Calculated properties

Task: estimate the HSE06 ΔSCF on r²SCAN+rVV10 geometries result for an N atom (in C7H13N2Zr; bonded to 2 H and Zr; accepting an H bond from O) of the adsorbed product of the step O-Zr(C5H5)(NMe2)2* + NH3 → O-Zr(C5H5)(NH2)(NMe2)* + HNMe2 (earlier: ZrCp(NMe2)3 binds at O-H and loses NMe2 as HNMe2) on silanol-terminated SiO2 (α-cristobalite, (101) face) with 4.9 single ≡Si–OH sites per nm² (coverage = 0.61/nm2) (remark: not checked against measurements; the product may have lower forms).
Answer: N 1s core-level shift with respect to N bound to 3 H atoms in gaseous NH3 -2.14 eV